Within DFT-PBEsol, Mg2ZnO3 (P-3m1, no. 164) (-1.5% [0001] uniaxial strain) is found to have a lowest optical phonon at the zone centre (negative if imaginary) of 147.5 cm⁻¹, a mean electronic relative permittivity of 3.706, a long-wavelength refractive index (mean over directions) of 1.925 and a birefringence (extraordinary less ordinary index) of -0.029.
wurtzite indium(III) arsenide was studied in DFT-r2SCAN, where its lowest optical phonon at the zone centre (negative if imaginary) equals 41.87 cm⁻¹.
LiBSe2 (P3m1) (+3% biaxial strain in the (0001) plane, other dimensions held) was studied in revPBE+D3(BJ), where its lowest optical phonon at the zone centre (negative if imaginary) equals 38.03 cm⁻¹.
Within DFT-PBEsol, GaAl3N4 (Pm, no. 6) ((010) biaxial strain, ε = -2%) is found to have a lowest optical phonon at the zone centre (negative if imaginary) of 174.7 cm⁻¹, a mean electronic relative permittivity of 4.807 and a long-wavelength refractive index (mean over directions) of 2.192.
PVO4 (Cmmm, no. 65) was studied in SevenNet-0 (machine-learned potential) (remark: not the ground state), where its lowest optical phonon at the zone centre (negative if imaginary) equals 112.4 cm⁻¹.
Within MACE-MPA-0 (machine-learned potential), Li4CoCuIn2 (R3m) is found to have a lowest optical phonon at the zone centre (negative if imaginary) of 69.98 cm⁻¹.
SrBi2 (Cmcm) was studied in PET-OMat-S (machine-learned potential), where its lowest optical phonon at the zone centre (negative if imaginary) equals -40.89 cm⁻¹.
Within DFT-PBEsol, HfTi3O8 (C222, no. 21) is found to have a lowest optical phonon at the zone centre (negative if imaginary) of 76.58 cm⁻¹, a mean electronic relative permittivity of 5.977 and a long-wavelength refractive index (mean over directions) of 2.445.